Simulation summary

PBEsol+DMFT run on Zr3Fe in Cmcm finished: max. long-lived d moment (PM state) = 0.229 Bohr magnetons, instantaneous d-shell moment (maximum over sites) = 1.762 Bohr magnetons, quasiparticle mass enhancement factor m*/mb = 1.107
PBEsol+DMFT run on Ba3HfFe2O9 in P-3m1, neutral Ba vacancy (site 1 of 2), 30-atom cell finished: max. long-lived d moment (PM state) = 3.597 Bohr magnetons, instantaneous d-shell moment (maximum over sites) = 3.782 Bohr magnetons
PBEsol+DMFT run on Ca1 Cr1 La2 O6 in R-3, #148 finished: max. long-lived d moment (PM state) = 1.951 Bohr magnetons, instantaneous d-shell moment (maximum over sites) = 2.285 Bohr magnetons
PBEsol+DMFT run on F6 Nb1 Rb2 in P-3m1, #164, O_F defect, 16.7% O finished: max. long-lived d moment (PM state) = 0.000 Bohr magnetons, instantaneous d-shell moment (maximum over sites) = 1.268 Bohr magnetons
PBEsol+DMFT run on Cr3CAs in Cmcm (remark: not the ground state) finished: max. long-lived d moment (PM state) = 1.346 Bohr magnetons, instantaneous d-shell moment (maximum over sites) = 2.284 Bohr magnetons, quasiparticle mass enhancement factor m*/mb = 2.518
PBEsol+DMFT run on Co4 Ir1 Ta1 in F-43m, #216, neutral V_Ir defect, 24-atom cell finished: max. long-lived d moment (PM state) = 0.566 Bohr magnetons, instantaneous d-shell moment (maximum over sites) = 1.544 Bohr magnetons
PBEsol+DMFT run on Cu1 O3 Y1 in Pnma, #62, neutral V_O defect (next to 1 Cu), 40-atom cell finished: max. long-lived d moment (PM state) = 0.646 Bohr magnetons, instantaneous d-shell moment (maximum over sites) = 0.946 Bohr magnetons
PBEsol+DMFT run on Ti5Mn4Cu in P4/mmm finished: max. long-lived d moment (PM state) = 0.503 Bohr magnetons, instantaneous d-shell moment (maximum over sites) = 1.977 Bohr magnetons, quasiparticle mass enhancement factor m*/mb = 1.328
PBEsol+DMFT run on CoPt5 in Amm2, Ni substituting for Pt (site 3 of 5), 1 in 30 finished: max. long-lived d moment (PM state) = 1.743 Bohr magnetons, instantaneous d-shell moment (maximum over sites) = 1.980 Bohr magnetons
PBEsol+DMFT run on Cl6 Mn1 Na2 Pb1 in R3, #146 finished: max. long-lived d moment (PM state) = 4.871 Bohr magnetons, instantaneous d-shell moment (maximum over sites) = 4.884 Bohr magnetons
PBEsol+DMFT run on CoPdSi in P4/nmm, Ga substituting for Si, 1 in 8 finished: max. long-lived d moment (PM state) = 0.528 Bohr magnetons, instantaneous d-shell moment (maximum over sites) = 1.448 Bohr magnetons
PBEsol+DMFT run on Fe11 Si1 in C2/m, #12 finished: max. long-lived d moment (PM state) = 2.190 Bohr magnetons, instantaneous d-shell moment (maximum over sites) = 2.536 Bohr magnetons